Compound & Symmetry & Case & Method & Remark & Work function [eV] \\
\hline
ScHf4Zn5 (110) & P4/mmm, no. 123 & t_film = 9.2 Å & r2SCAN meta-GGA & - & 4.20 \\
HfSnSSe3 & Pm, no. 6 & atomically thin sheet, 3 monolayers & MS-B86bl & doubtful & 5.95 \\
RaCoN3 (010) & C2/m, no. 12 & t_film = 8.9 Å & DFT (PBEsol) & - & 2.68 \\
BaAs3 (010) & P21/c, no. 14 & t_film = 11.7 Å & HSEsol & - & 4.07 \\
Co6PdNi & P3m1 & (11-20) surface, 5.0 Å film & DFT (PBEsol) & - & 4.59 \\
YTiIr2Al (100) & I-4m2, no. 119 & t_film = 8.0 Å & DFT (PBEsol) & - & 3.88 \\
Ta2VRu5 & Pbam & (100) surface, 5.3 Å film & DFT (PBEsol) & - & 4.31 \\
Al5PAsSb3 (010) & Imm2, no. 44 & t_film = 6.3 Å & DFT (PBEsol) & doubtful & 4.91 \\
Co2Cu5 (100) & C2/m, no. 12 & t_film = 8.2 Å & optPBE-vdW & - & 4.84 \\
FePt3Ni4 (010) & Immm, no. 71 & t_film = 5.6 Å & HSE06 hybrid DFT & - & 4.62 \\
PdAu (100) & Pmma, no. 51 & t_film = 9.3 Å & r2SCAN+SOC & - & 5.31 \\
V2CuGa & P21/m & (010) surface, 4.7 Å film & r2SCAN+rVV10 & - & 4.08 \\
CoPdNi & C2/m & (001) surface, 10.1 Å film & r2SCAN+rVV10 & - & 4.47 \\
Au2Zn2In (100) & I4/mmm, no. 139 & t_film = 9.2 Å & optB88-vdW & - & 4.51 \\
NbMo4SSe9 & Cm, no. 8 & atomically thin sheet, number of layers: 1 & DFT-LDA & doubtful & 5.71 \\
TaCo2NiSi5 (11-20) & P3m1, no. 156 & t_film = 3.8 Å & DFT (PBEsol) & - & 4.81 \\
V2Pd3 & I4/mmm & (110) surface, 5.7 Å film & r2SCAN+D3(BJ)-ATM & - & 4.57 \\
Fe5Ir (110) & P4/mmm, no. 123 & t_film = 7.9 Å & optB88-vdW & - & 4.73 \\
VTaCSe2 & - & Br_Se (next to 3 Ta) in a sheet, 5.56% Br-doped & DFT (PBEsol) & doubtful & 4.59 \\
TaCu5 (110) & P4/mmm, no. 123 & t_film = 3.8 Å & r2SCAN meta-GGA & - & 4.42 \\
Sc2GeTe4 (001) & P-1, no. 2 & t_film = 6.4 Å & r2SCAN meta-GGA & - & 5.67 \\
CrCo5 & - & film, in (100) orientation,, t_film ≈ 7 Å, surface ∥ parent {110}_cubic & BEEF-vdW & doubtful & 4.81 \\
Ti2CoZn (110) & P4/mmm, no. 123 & t_film = 6.3 Å & r2SCAN+rVV10 & - & 4.37 \\
Ta4VMn5 & P4/mmm & (101) surface, 5.9 Å film & DFT (PBEsol) & - & 4.05 \\